Computed values

At the r²SCAN level, a sheet of NbSn2S4Se2 (Cm) (2 layers) (remark: doubtful) shows a WF of 5.65 eV. According to PW91, FeB-type hafnium monosilicide(001) surface (Pnma) (film thickness 10.4 Å) has a WF of 4.07 eV. At the GGA-PBE level, the (110) surface of TiVSi4 (F222) (8.1 Å film) shows a WF of 4.13 eV. At the GGA-PBEsol level, a neutral Ge-on-Se antisite (next to 3 Sb) in a sheet of GeSb2Se2Te2 (28-atom cell) (remark: doubtful) shows a WF of 5.48 eV.